We ran DFT (PBEsol) on the band of the bend of OH bonded to two Hf and Mo (the lower in wavenumber of 2 such; one mode per cell) at the reacting site after the step Mo(CO)6 → Mo(CO)5* + CO on (-111) facet of monoclinic HfO2 hydroxylated to 2.3 terminal and 2.3 bridging OH sites per nm² (supercell cross-section 1.3 nm²) (remark: not checked against measurements; the product may have lower forms; rough, from few k-points) and found that its infrared band strength per cell, summed over the two in-plane axes is 19 km/mol.

We ran r²SCAN+rVV10 on Mo(110) with 1/4 ML of substitutional Ni in the topmost layer (remark: the program warned about an electronic state; the added element's arrangement is assumed) and found that its surface d-band centre of Mo, referenced to the Fermi energy is -0.20 eV and its surface d-band centre of Ni, referenced to the Fermi energy is -1.55 eV.